First-principles data

According to r²SCAN fit to orders, Monte Carlo, rutile-type PdF2 (transition: Néel) has a Néel temperature from energy mapping of 301 K. Measurements on PdF2 (P42/mnm) find a Néel temperature of 217 K (rutile).